At the RPBE level, a substitutional Fe dopant (FeAl) in Al (#225) (remark: it's magnetic in only some functionals) shows a μ_Fe of the defect atom (local, > 0 if aligned with the cell moment) of 1.73 μ_B.